Calculated properties

DFT (LDA) predicts that MnCo3Se4 (P-43m, no. 215) has a density of states within about 0.4 eV of the Fermi level of 0.877 states/eV per atom, a spin polarisation near the Fermi level of -1.58 % and a largest spin moment on one atom of 1.764 μB.

PET-OMat-S (machine-learned potential) predicts that Nb6Co2BiSb (Pm, no. 6) has a volume of 18.5 Å³ per atom.

DFT-PBEsol predicts that LiAgC2 (P-6m2, no. 187) has a volume of 16.1 Å³ per atom.

DFT (LDA) gives a sheet of ZrCl (P-3m1) (2 layers) a density of states within about 0.2 eV of the Fermi level of 0.563 states/eV per atom.